First-principles data

Calculations on the radium gold arsenide RaAuAs (Cmcm) with r²SCAN+rVV10 yield a magnetization M of 0.00 μB per atom.